Crystal	Case	Theory	Remark	Change in E$_{ads}$ with respect to the pristine surface (positive = less strongly bound) [eV]
Ru(C6H6)(tmm) adsorbed on Ru(0001) precovered with 3.1 tmm per nm²	1.59 nm² cell, tmm: trimethylenemethane	r²SCAN+rVV10//rev-vdW-DF2	the same calculation in rev-vdW-DF2 missed its lab check on clean surfaces; it binds differently on the clean surface	1.45
SiH$_{3}$SiH$_{2}$ adsorbed on the Mo(321) surface precovered with 3.6 × 10^14 N(CH$_{3}$)$_{2}$/cm²	1.11 nm² cell	optB88-vdW//rev-vdW-DF2	the same calculation in rev-vdW-DF2 missed its lab check on clean surfaces; an adsorbed state may be short-lived; an adsorbate has partly split	2.40